DFT results

1. PdY in No. 221: r2SCAN meta-GGA density 7.58 g/cc, energy relative to the most stable decomposition products 35 meV per atom, cohesive energy E_c 5.00 eV atom⁻¹, Fermi-level density of states 0.56 per eV per atom
2. Gd2ScH3S3 in P-62m: r2SCAN meta-GGA density 5.79 g/cc, cohesive energy E_c 4.76 eV atom⁻¹